HSE06 hybrid DFT predicts that orthorhombic Lu2AsO2 in Ibam, No. 72 has a calculated E_gap of 0.93 eV.